According to r²SCAN, an extra N atom in amorphous Ru50Ta50 (mean over cells) (remark: not checked against measurements; a most stable site has a host atom moved to another place, and a lower one may have been missed; a learned potential made the glass) has a zero-point correction to the solution energy at the most stable site (from N2 gas) of 0.02 eV and a zero-point correction to the activation energy of diffusion of -0.02 eV. According to r²SCAN, one additional Ar atom incorporated in an amorphous Ti₃₅Si₂₂N₄₃ matrix (averaged over structural models) (remark: not checked against measurements; a most stable site has a host atom moved to another place, and a lower one may have been missed; a learned potential made the glass) has a zero-point correction to the solution energy at the most stable site (from Ar gas) of 0.03 eV.